First-principles data

optB88-vdW run on WNi [Pmma] (remark: without LO-TO splitting) finished: ω_max(Γ) = 240 cm-1
PET-OMat-S (machine-learned potential) run on MnCr3Ga4 [P4/mmm] (remark: without LO-TO splitting) finished: ω_max(Γ) = 237 cm-1
HISS run on K2Li2HfS4 [C2/m] (remark: without LO-TO splitting) finished: ω_max(Γ) = 483 cm-1
MACE-MPA-0 (machine-learned potential) run on NbNi7 [Fm-3m] (remark: without LO-TO splitting) finished: ω_max(Γ) = 258 cm-1
GFN1-xTB (tight binding) run on Ti2SnPtS8 [P3m1] (remark: doubtful: it relaxed to a cell whose proportions differ from the given one's by over 8%; without LO-TO splitting) finished: ω_max(Γ) = 359 cm-1
MACE-MPA-0 (machine-learned potential) run on Na2SiSe3 [P21/c] (remark: without LO-TO splitting) finished: ω_max(Γ) = 474 cm-1
PET-OMat-S (machine-learned potential) run on Mo6CoMn2Ni3 [P4mm] (remark: without LO-TO splitting) finished: ω_max(Γ) = 274 cm-1
GGA-PBEsol run on LaCdPS [R-3m] (remark: without LO-TO splitting) finished: ω_max(Γ) = 281 cm-1
GGA-PBEsol run on Ta6Ni7 [R-3m] (remark: without LO-TO splitting) finished: ω_max(Γ) = 355 cm-1
PET-OMat-S (machine-learned potential) run on Hf3ScSb2 [P-4m2] (remark: without LO-TO splitting) finished: ω_max(Γ) = 261 cm-1
MACE-MPA-0 (machine-learned potential) run on Ga2SiO5 [Pnma] (remark: without LO-TO splitting) finished: ω_max(Γ) = 1075 cm-1
r²SCAN run on CoAl2 [Fm-3m] (remark: without LO-TO splitting) finished: ω_max(Γ) = 333 cm-1